First-principles data

Ca5MgS2Te4 [C2/m]
functional: PBE0
remark: doubtful: it includes the strain energy of another functional's geometry
ΔE_mix vs. C2/m Ca5MgS6 and C2/m Ca5MgTe6: 50.59 meV atom⁻¹